Computed values

Cl substituting for Mo at the coincidence interface of tetragonal MoSi2(110) with bilayer graphene (lowest-energy site, 0.71 nm² per solute atom, 4:13 surface-cell supercell match, 13.9° in-plane twist, strain of 2.1% and 1.8% applied to graphene) was studied in r2SCAN+rVV10 (remark: an idealized interface, with no sites tried inside the graphene), where its nearest Si neighbor distance of the Cl solute equals 2.27 Å, its nearest C neighbor distance of the Cl solute equals 2.93 Å, its Bader charge of the Cl solute equals -0.85 e and its atomic volume of the Cl solute (Voronoi) equals 19.1 Å³.